Computed values

We ran ωB97M-V/SMD//B3LYP-D4 with no outer waters on the aqueous conversion of [Zr(C4H3O6)(OH)(H2O)3] (pentagonal bipyramidal, singlet, ligand bound by 1 alcohol O and 2 carboxyl O, protonated at alcohol O) to [Zr(C4H4O6)(OH)2(H2O)2] (octahedral, singlet, ligand bound by 2 carboxyl O, protonated at alcohol O ×2) (balanced by liquid water; ligand, in any protonation state: L-tartrate) (remark: not checked against measurements) and found that its standard Gibbs energy change at 25 °C is 13.5 kJ/mol.
We ran LC-ωPBE-D3(BJ)/SMD//B3LYP-D4 with no outer waters on the aqueous conversion of [Sr(C6H4O2)(H2O)6] (distorted dodecahedral, singlet, ligand bound by 2 phenolic O) to [Sr(C6H4O2)(H2O)7] (capped square antiprismatic, singlet, ligand bound by 2 phenolic O) (balanced by liquid water; ligand, in any protonation state: catecholate) (remark: not checked against measurements) and found that its standard Gibbs energy change at 25 °C is 7.1 kJ/mol.
We ran PBE0-D3(BJ)/SMD//B3LYP-D4 with no outer waters on the aqueous conversion of [In(HO2)2(H2O)5]⁺ (capped octahedral, singlet, ligand bound by 2 O, protonated at O ×2) to [In(HO2)(H2O2)(OH)(H2O)3]⁺ (octahedral, singlet, ligand bound by 1 O and 1 OH, protonated at O ×2 and coordinated O) (balanced by liquid water; ligand, in any protonation state: peroxide) (remark: not checked against measurements) and found that its standard Gibbs energy change at 25 °C is -20.3 kJ/mol.
We ran ωB97M-V/SMD//B3LYP-D4 with no outer waters on the aqueous conversion of [CuI(H2O)4]⁺ (square pyramidal, doublet) to [CuI(H2O)3]⁺ (square planar, doublet) (equation balanced using liquid H2O) (remark: not checked against measurements) and found that its standard Gibbs energy change at 25 °C is 16.2 kJ/mol.